Calculated properties

Task: estimate the r2SCAN+rVV10 result for rhombohedral SiSb2Te4 (R3m) (R3m site ordering, fraction of unlike pairs = 30%).
Answer: energy relative to the R-3m ordering with 40% unlike pairs 0.564 meV per atom

Q: What does r2SCAN+rVV10 give for rhombohedral GeBi2Te4 (R3m) (R3m site ordering, fraction of unlike pairs = 20%)?
A: The energy relative to the R-3m ordering with 40% unlike pairs is 11.58 meV per atom.

Q: What does MS0 give for rhombohedral SrBi2S4 (R-3m) (R-3m site ordering, fraction of unlike pairs = 20%) (remark: doubtful: it includes the strain energy of another functional's geometry)?
A: The energy relative to the R-3m ordering with 40% unlike pairs is 204.2 meV per atom.